CdZn4SeTe4 (Imm2) by r²SCAN -> calculated band gap 1.53 eV